DFT results

Formula  Case  Method  Remark  Result
regular Si-Si bond with added N near the interface of nitrided SiO2 on Si(001)  1.2 Å into the Si from interface 1  DFT-r2SCAN  one site in one model; not checked against measurements  Eb(N) at constant q = 0 (vs. free N atom, Eb > 0 means bound) 5.02 eV; N detachment energy to a free atom (electron chemical potential at the Si valence band top, positive if bound) 5.02 eV; BE relative to gas-phase atomic N (EF = (EC + EV)/2 of Si, positive = favorable binding) 5.21 eV; E_bind (isolated N atom reference, EF = E_CBM(Si), > 0 if bound) 5.59 eV
excess Cu atom in non-crystalline GeO2  mean over cells' lowest sites  DD-PBE0 on r2SCAN geometries  not checked against measurements; a learned potential made the glass  E(+2/+1) - E_VBM 3.64 eV; E(+1/0) - E_VBM 5.60 eV; E(0/-1) - E_VBM 6.01 eV
Ge (Fd-3m) with In on 0.781% of the Ge sites (3.4×10²⁰ cm⁻³)  periodic array of neutral dopants, at the undoped r2SCAN lattice, no spin-orbit coupling, conduction band edge taken at L  DFT-r2SCAN  the same calculation in HSE06 missed its lab check  absorption-edge upshift ΔE (undoped host + jellium, same hole concentration p) 0.425 eV; optical mass of the pristine host at the same hole density with compensating jellium 0.267 m₀; unscreened plasma energy of the undoped host at the same hole concentration with a jellium background 1.33 eV
aqueous conversion of [Sn(H2O)6]⁴⁺ (octahedral, singlet) to [Sn(H2O)7]⁴⁺ (capped octahedral, singlet)  balanced by liquid water  ωB97M-V/SMD//B3LYP-D4 with 12 explicit outer waters and a learned potential's vibrations  not checked against measurements; unsure by about 10 kJ/mol  standard Gibbs energy change (ΔG°, 25 °C) 28.0 kJ/mol
antipolar Pbca phase of Hf0.5Zr0.5O2 with Dy substituted on 6.25% of the cation sites and 1.56% of the O sites vacant for charge compensation  stress-free, one quasi-random Hf15Zr15Dy2O63 cell  DFT-PBEsol  not checked against measurements  energy difference from the polar Pca2_1 phase, E − E(Pca2_1) -10.0 meV per formula unit
P42/nmc HfO2 containing 3.12 cation% Sn and non-compensating O vacancies on 3.12% of the O sublattice  stress-free, one quasi-random Hf31SnO62 cell  DFT (LDA)  not checked against measurements; the cell is held, and may deform if free  mean electronic dielectric constant 5.53
vacancy-compensated Y-doped Pca2₁ Hf0.5Zr0.5O2, Y on 6.25% of cation sites and vacancies on 1.56% of O sites  stress-free, one quasi-random Hf15Zr15Y2O63 cell  DFT-r2SCAN  not checked against measurements  mean electronic dielectric constant 4.79
(101) face of alpha-cristobalite SiO2 with 2.4 O-bound trimethylsilyl groups and 2.4 OH groups per square nanometre  C atom (in C4H12N2Sn, which has no bond to the surface; bonded to 3 H and N; one of 4 alike) of reacted Sn(NMe2)4 (split into C4H12N2Sn (with no bond to the surface), C2H6N (on Si) and C3H9N (with CH3 from the slab, with no bond to the surface)), coverage 0.61 per nm²  PBEsol ΔSCF on r2SCAN+rVV10 geometries  not checked against measurements; one of several forms of this termination; other products may be lower  C 1s binding energy shift with respect to C bound to 3 H and one N in gas-phase TDMASn -1.09 eV